DFT results

Measurements on MgAl2O4 (spinel, Fd-3m) find a density of 3.58 g/cm³ (transparent ceramic). When MgAl₂O₄ (R3m, No. 160) is calculated with HSE06 hybrid DFT, the lattice constant a is 5.709 Å, the lattice constant c is 55.97 Å, the density is 3.589 g/cm³, the mean distance to the nearest neighbour is 1.898 Å, the shortest distance from Al to its first shell of neighbours is 1.804 Å and the longest distance from Al to its first shell of neighbours is 2.038 Å.
We ran r2SCAN meta-GGA on Cs₂LiVI₆ (P3̄m1, No. 164) (+2% [0001] uniaxial strain) and found that its lattice constant a is 8.174 Å, its lattice constant c is 7.064 Å, its density is 4.408 g/cm³, its mean distance to the nearest neighbour is 3.073 Å, its shortest distance from Cs to its first shell of neighbours is 4.088 Å and its longest distance from Cs to its first shell of neighbours is 4.500 Å.
As measured, NO2 (solid, Im-3) at ambient pressure has a density of 1.979 g/cm³ (78 K). We ran HSE06+D3 on NO₂ (P1̄, No. 2) (pressure: 4.5 GPa) and found that its lattice constant a is 3.718 Å, its lattice constant b is 3.754 Å, its lattice constant c is 4.857 Å, its density is 2.364 g/cm³ and its mean distance to the nearest neighbour is 1.186 Å.
We ran HSE06 hybrid DFT on Be₂Zn₅S₇ (R3m, No. 160) ((0001) biaxial strain, ε = +1%) and found that its lattice constant a is 3.756 Å, its lattice constant c is 63.99 Å, its density is 3.628 g/cm³, its mean distance to the nearest neighbour is 2.255 Å, its shortest distance from S to its first shell of neighbours is 2.091 Å and its longest distance from S to its first shell of neighbours is 2.343 Å.